DFT results

chlorine at the Σ3 (111) coherent twin boundary with a [1-10] tilt axis in fcc iridium (substituting for Ir, 3.12 solute atoms per nm²) was studied in r²SCAN, where its shortest Cl-Ir distance equals 2.33 Å, its Bader charge of the Cl solute equals -0.33 e and its expansion normal to the boundary, relative to the clean one equals 0.08 Å.